Computed values

At the r²SCAN level, Nb6Fe7Al16 [Fm-3m, no. 225] shows a B0 of 140 GPa.
According to r2SCAN+rVV10, IrN2O7 [P1] has a volumetric mass density of 4.27 g/cm³, an energy relative to the most stable decomposition products of 31 meV atom⁻¹, an E_coh of 4.12 eV/atom and a N(EF) of 0.16 per eV per atom.
According to r²SCAN, ZrNb2C2 [Immm, no. 71] has a calculated band gap of 0.00 eV.
According to HSE06+D3, AgSbTe3 [C2, no. 5] (remark: without spin-orbit coupling) has a calculated band gap of 0.21 eV.
According to r²SCAN, Ca2MgBe6Al3As9 [P63] has an average volume per atom of 18.8 A^3/atom.
According to r²SCAN, MoReC [P63mc, no. 186] has a formation energy of 0.01 eV/atom.
At the r2SCAN+D4 level, Ge2Sb2Te5 [P3m1, no. 156] shows a net magnetization of 0.00 μB per atom.
According to r²SCAN, Ti3TaC4 [P4/mmm, no. 123] has an average volume per atom of 10.4 A^3/atom.
At the r2SCAN+U level, Mn2FeOsO6 [R3] shows a B0 of 185 GPa.
According to r2SCAN+rVV10, Ni2HfZrS6 [C2/m, no. 12] (NSP calculation) has an average volume per atom of 20.3 A^3/atom.
At the r²SCAN level, Ba2MgIrO6 [Fm-3m, no. 225] shows a maximum local moment m_max of 1.10 Bohr magnetons, a saturation magnetization of 0.00 T and an energy of the lowest non-ferromagnetic order relative to the ferromagnetic state of -66 meV per magnetic atom.
At the r²SCAN level, the (10-11) surface of CoPd3S [R-3c] shows an electron work function of 4.86 eV.